the Boltzmann equation for a metal (on r2SCAN's electron-phonon coupling, with PBEsol's spin-orbit correction) gives Lu2Th3Sn3B in P63/mcm, hexagonal (spin-orbit: if heavy) a ρ_ph(300 K) of 112.40 micro-ohm cm, a phonon-limited resistivity at 300 K along the most conductive direction (r2SCAN, with any spin-orbit correction) of 58.33 micro-ohm cm, a ρ_max/ρ_min over directions (r2SCAN, SOC-corrected where applicable) of 3.59, a 300 K mean free path of conduction electrons of 3.3 nm, a r2SCAN Drude scattering time τ of electrons at 300 K, including any SOC correction of 11.1 fs and a ρ(300 K) for 8 nm × 8 nm wire (r2SCAN, SOC-corrected where applicable) of 71.5 micro-ohm cm.
phonons alone in r2SCAN, at 300 K predicts that YSc2Al9 in P4/mmm, tetragonal (spin-orbit: if heavy) has a ρ_ph(300 K) of 7.46 micro-ohm cm and a r2SCAN electron mean free path at 300 K, including any spin-orbit correction of 19.8 nm.
phonons alone in r2SCAN, at 300 K gives ScTi4C4O in I4/m, tetragonal (spin-orbit: if heavy) a ρ_ph(300 K) of 16.35 micro-ohm cm and a r2SCAN electron mean free path at 300 K, including any spin-orbit correction of 12.2 nm.
the Boltzmann equation for a metal (on r2SCAN's electron-phonon coupling, with PBEsol's spin-orbit correction) gives CaIrSi in P4/nmm, tetragonal (spin-orbit: if heavy) a ρ_ph(300 K) of 27.14 micro-ohm cm, a phonon-limited resistivity at 300 K along the most conductive direction (r2SCAN, with any spin-orbit correction) of 27.13 micro-ohm cm, a ρ_max/ρ_min over directions (r2SCAN, SOC-corrected where applicable) of 1.00, a 300 K mean free path of conduction electrons of 7.1 nm, a r2SCAN Drude scattering time τ of electrons at 300 K, including any SOC correction of 13.6 fs and a ρ(300 K) for 8 nm × 8 nm wire (r2SCAN, SOC-corrected where applicable) of 44.8 micro-ohm cm.
the Boltzmann equation for a metal (on r2SCAN's electron-phonon coupling, with PBEsol's spin-orbit correction) gives Pd3Te4 in R-3m (spin-orbit: if heavy) a ρ_ph(300 K) of 24.27 micro-ohm cm, a phonon-limited resistivity at 300 K along the most conductive direction (r2SCAN, with any spin-orbit correction) of 19.73 micro-ohm cm, a ρ_max/ρ_min over directions (r2SCAN, SOC-corrected where applicable) of 2.28, a r2SCAN electron mean free path at 300 K, including any spin-orbit correction of 7.2 nm, a r2SCAN Drude scattering time τ of electrons at 300 K, including any SOC correction of 9.3 fs and a ρ(300 K) for 8 nm × 8 nm wire (r2SCAN, SOC-corrected where applicable) of 35.1 micro-ohm cm.
phonons alone in r2SCAN, at 300 K predicts that Ba4Pd3Cu3 in R3m, rhombohedral (spin-orbit: if heavy) has a ρ_ph(300 K) of 19.90 micro-ohm cm and a r2SCAN electron mean free path at 300 K, including any spin-orbit correction of 12.8 nm.
phonons alone in r2SCAN, at 300 K gives LiNiGaAl in F-43m, cubic (spin-orbit: if heavy) a ρ_ph(300 K) of 5.84 micro-ohm cm and a r2SCAN electron mean free path at 300 K, including any spin-orbit correction of 17.9 nm.
phonons alone in PBEsol, with the spins held in order, at 300 K predicts that MnAg3 in Pm-3m has a ρ_ph(300 K) of 10.27 micro-ohm cm and an electronic mean free path ℓ (300 K, phonon scattering only) of 11.8 nm.